Computed values

compound, symmetry, method, calculated band-gap energy [eV]
Pd2IrSc4, R-3m, r2SCAN, 0.0